CuCrSe2 (space group R3m), (11-20) surface, 7.4 Å film | GGA-PBEsol | average nearest-neighbor distance 2.365 Å | film thickness (nucleus to nucleus) 5.928 Å | smallest interatomic separation 2.303 Å
NiAl$_{2}$, (001)-oriented film, thickness ≈ 12 Å, indexed as {001} in the underlying tetragonal cell, Sn substituted for the outermost Al | GGA-PBE | average nearest-neighbor distance 2.605 Å | vertical height h between the lowest and highest atoms 11.60 Å | substituent–host nearest-neighbor distance in the film 2.929 Å
Ga4Sb3P (space group P-43m) | PBEsol+D3 | D(E) averaged from about 0.4 eV below to about 0.4 eV above E$_{F}$ 0.055 states/eV per atom
Ga$_{3}$Te$_{2}$Se (space group Cm), freestanding sheet, 1L | r²SCAN+D3(BJ) (remark: doubtful) | ionization potential 5.3 eV
Mg$_{2}$Zn$_{3}$O$_{5}$ (space group R-3m) | r²SCAN | cell length a 3.004 Å | lattice constant c 36.66 Å
(111)-oriented fcc Co surface, 8.1 Å thick film | GGA-PBE | surface formation energy 2.1 J m-2 [measured: Co (Fm-3m): mean surface energy 2.282 J/m² (high temperature, near melting point)]
Ti$_{4}$HgPbC$_{2}$ (space group P-6m2), neutral Ti self-interstitial, 32-atom supercell | GGA-PBE | D(E) averaged from about 0.4 eV below to about 0.4 eV above E$_{F}$ 0.486 states/eV per atom
(0001)-oriented InAl$_{3}$ surface (space group P6$_{3}$/mmc), 10.3 Å thick film | RPBE | work function Φ 3.7 eV
(100)-oriented anatase-type SnO$_{2}$ surface, 6.0 Å thick film | LDA | E$_{vac}$ − E$_{CBM}$ 5.5 eV [measured: SnO2 (P42/mnm): electron affinity 4.8 eV]
alpha-TiCl$_{3}$ | LDA (remark: doubtful: it includes the strain energy of another functional's geometry) | formation energy -1.8 eV per atom [measured: formation enthalpy -1.79 eV/atom (α, BiI3 type)]
Ge$_{11}$Si$_{3}$ (space group P1), Sb replacing Ge (site 6 of 11), 1-in-22 replacement | r²SCAN | calculated width of the largest electronic gap close to E$_{F}$ 0.511 eV | calculated ε(lowest unoccupied) − ε(highest occupied) 0.000 eV
HgTe, (110)-oriented film, roughly 7 Å in thickness, outermost Te sites occupied by Se | PBEsol+D3(BJ) | ionization potential 5.4 eV
Mg$_{3}$In$_{2}$SiO$_{8}$ (space group P1), neutral O vacancy (site 6 of 8), 28-atom supercell, referenced to the pure elements | r²SCAN | defect formation enthalpy ΔH$_{f}$ 5.2 eV
ScInN2 (space group R-3m), (11-20) surface, 6.5 Å film | r²SCAN | E$_{vac}$ − E$_{CBM}$ 4.2 eV
InGaSeTe (space group P3m1) | PBE+D3(BJ) | bulk modulus B 27 GPa
PdGa2Al2Ge (space group R3m), neutral Ge-on-Pd antisite, 24-atom cell | GGA-PBEsol | average outward breathing displacement of the defect's nearest neighbours 0.121 Å | maximum atomic displacement in the host lattice 0.167 Å